Simulation summary

We ran DFT (PBEsol) on the band of the O-H stretch of weakly hydrogen-bonded OH bonded to Si (the higher in wavenumber of 2 such; 3 modes per cell) at the reacting site before the step O-H* + SiPh(OMe)3 → O-SiPh(OMe)2* + MeOH on α-cristobalite SiO₂(101) with a single-silanol density of 4.9 nm⁻² (1.6 nm² surface cell) (remark: not checked against measurements; rough, from few k-points) and found that its infrared intensity (per cell, summed over both in-plane directions) is 1200 km/mol.